Simulation summary

With optB86b-vdW, we obtain for NiMnSi₄ (P4/mmm) a softest optical mode frequency at q = 0 (negative if unstable) of 90.57 cm^-1.
Calculations on HgCs₂ClBr₃ (Immm) (-0.5% (100) biaxial strain) with GGA-PBEsol yield a static k value of 11.8.
With r²SCAN, we obtain for Sn₂MoSc₃N₂ (P3m1) a formation enthalpy of -1.10 eV atom⁻¹.
Calculations on Zn3SeTe2 (P63mc) with SOGGA (remark: doubtful) yield a static k value of 11.2.
Calculations on HfZrB2 (Amm2) with HSE06 yield a DOS within ~0.4 eV of EF of 0.411 states/eV per atom, a highest Γ-point phonon frequency of the simulation cell of 616.7 cm^-1 and an energy of mixing ΔE_mix (reference states: HfB and ZrB, both in space group Cmcm) of 0.935 meV/atom.
With GGA-PBEsol, we obtain for Fe₄Cr (I4/mmm) a softest optical mode frequency at q = 0 (negative if unstable) of 176.5 cm^-1.
Calculations on IrLu₂MgO₆ (R3̄) with PBEsol+U yield a net magnetic moment μ of 0.09 Bohr magnetons per atom.
With HSE06, we obtain for TiSc₄O₈ (C2/m) a theoretical direct band gap of 4.649 eV.
With HSEsol, we obtain for PtV₈ (I4/mmm) an atomic volume of 12.8 Å^3/atom.
With rev-vdW-DF2, we obtain for Hg₃CdSSeTe₂ (Cm) (remark: doubtful: it includes the strain energy of another functional's geometry) a formation enthalpy of -0.19 eV atom⁻¹.
With LDA, we obtain for La₂AsTe (P4/mmm) a formation enthalpy of -1.58 eV atom⁻¹.
With GGA-PBEsol, we obtain for NbTiMg₂O₆ (R3) a formation enthalpy of -2.81 eV atom⁻¹.
With HSE06, we obtain for TaCuNa₂S₄ (I4̄2m) a formation enthalpy of -1.01 eV atom⁻¹.
Calculations on Sn₄Zn₃MgSc₄ (Imm2) with PET-OMAD-S (machine-learned potential) (remark: without LO-TO splitting) yield a highest phonon wavenumber at q = 0 (without LO–TO splitting) of 319 cm^-1.
Calculations on Sc₂Cu₂S₃Te (C2) with GGA-PBEsol yield a formation enthalpy of -1.13 eV atom⁻¹.
With r²SCAN, we obtain for half-Heusler TiPtGe (F-43m) (-3% biaxial strain in the (110) plane) a strain energy per atom of 31.74 meV/atom and a mean in-plane stress σ∥ (positive = tensile) of -10.00 GPa.
Calculations on Ga₃AlCaO₇ (P1) with r²SCAN (remark: doubtful: the cell isn't fully relaxed) yield an atomic volume of 13.2 Å^3/atom.
With SevenNet-0+D3(BJ) (machine-learned potential), we obtain for MgGeP2O8 (C2/m) (-1% uniaxial strain along [001]) an atomic volume of 10.5 Å^3/atom.
With HSE06, we obtain for PdSrP (I4₁md) (under uniaxial strain of -0.5% in the [100] direction) a theoretical band gap of 0.00 eV.
With MACE-MPA-0 (machine-learned potential), we obtain for AlPtHfLi (F4̄3m) an atomic volume of 15.6 Å^3/atom.
With r²SCAN, we obtain for GaSnAgF₆ (P312) (-1% (112̄0) biaxial strain) (remark: without LO-TO splitting) a highest phonon wavenumber at q = 0 (without LO–TO splitting) of 514 cm^-1.
Calculations on AlV₂ (Cmcm) (under 3 GPa pressure) with r2SCAN+D3(BJ)-ATM yield an atomic volume of 13.5 Å^3/atom.
With GGA-PBEsol, we obtain for RuTi₃ (Cmcm) a DOS within ~0.2 eV of EF of 1.010 states/eV per atom, a G_Hill of 60.07 GPa, a Hill-averaged Young's modulus of 160.3 GPa, a νH of 0.334, an isotropic aggregate VP of 6.000 km/s and a speed of sound (shear waves, polycrystal) of 2.993 km/s.
With r²SCAN, we obtain for Cd₆S₅Te (Cm) a formation enthalpy of -0.76 eV atom⁻¹.